First-principles data

KLaPdO₃ (space group C2/m) was studied in r2SCAN, where its average partial charge on potassium by Bader partitioning equals 0.82 e, its average partial charge on lanthanum by Bader partitioning equals 2.09 e, its average partial charge on palladium by Bader partitioning equals 0.75 e and its average partial charge on oxygen by Bader partitioning equals -1.22 e.
Within r2SCAN, Mg₆RhPd (space group I4/mmm) is found to have an average partial charge on magnesium by Bader partitioning of 0.89 e, an average partial charge on rhodium by Bader partitioning of -3.12 e and an average partial charge on palladium by Bader partitioning of -2.24 e.
LaMnInS₃ (space group Pnma) was studied in r2SCAN, where its average partial charge on lanthanum by Bader partitioning equals 1.93 e, its average partial charge on manganese by Bader partitioning equals 1.16 e, its average partial charge on indium by Bader partitioning equals 0.67 e and its average partial charge on sulfur by Bader partitioning equals -1.25 e.
CaLa4Si3O13 (space group P63) was studied in r2SCAN, where its average partial charge on calcium by Bader partitioning equals 1.64 e, its average partial charge on lanthanum by Bader partitioning equals 2.22 e, its average partial charge on silicon by Bader partitioning equals 3.30 e and its average partial charge on oxygen by Bader partitioning equals -1.57 e.
ordered ScMg₀.₇₅Zn₀.₂₅ (space group P4/mmm) was studied in r2SCAN, where its average partial charge on scandium by Bader partitioning equals 1.04 e, its average partial charge on magnesium by Bader partitioning equals -0.72 e and its average partial charge on zinc by Bader partitioning equals -2.03 e.
La₆CoIn₂C (space group R3̄) was studied in r2SCAN, where its average partial charge on lanthanum by Bader partitioning equals 1.20 e, its average partial charge on cobalt by Bader partitioning equals -1.42 e, its average partial charge on indium by Bader partitioning equals -1.92 e and its average partial charge on carbon by Bader partitioning equals -1.93 e.
Within r2SCAN, NaCa6TiSi4O16(O2) (space group P-1) is found to have an average partial charge on sodium by Bader partitioning of 0.89 e, an average partial charge on calcium by Bader partitioning of 1.62 e, an average partial charge on titanium by Bader partitioning of 2.39 e, an average partial charge on silicon by Bader partitioning of 3.31 e and an average partial charge on oxygen by Bader partitioning of -1.46 e.
Within r2SCAN+rVV10, C₁₁H₁₈N₂Sn (space group P1̄) is found to have an average partial charge on nitrogen by Bader partitioning of -1.31 e, an average partial charge on hydrogen by Bader partitioning of 0.02 e, an average partial charge on tin by Bader partitioning of 1.91 e and an average partial charge on carbon by Bader partitioning of 0.02 e.
CaY₄Pd₁₅ (space group P4/mmm) was studied in r2SCAN, where its average partial charge on calcium by Bader partitioning equals 1.33 e, its average partial charge on yttrium by Bader partitioning equals 1.74 e and its average partial charge on palladium by Bader partitioning equals -0.55 e.
cobalt diarsenide (CoAs₂) (space group P2₁/c) was studied in r2SCAN, where its average partial charge on cobalt by Bader partitioning equals 0.14 e and its average partial charge on arsenic by Bader partitioning equals -0.07 e.
Within r2SCAN+U+rVV10, Ca3Cu2O4Br2 (space group I4/mmm) is found to have an average partial charge on calcium by Bader partitioning of 1.57 e, an average partial charge on copper by Bader partitioning of 1.05 e, an average partial charge on oxygen by Bader partitioning of -1.31 e and an average partial charge on bromine by Bader partitioning of -0.78 e.
FeP₂O₇ (space group P2₁/c) was studied in r2SCAN+U, where its average partial charge on iron by Bader partitioning equals 2.11 e, its average partial charge on phosphorus by Bader partitioning equals 3.91 e and its average partial charge on oxygen by Bader partitioning equals -1.42 e.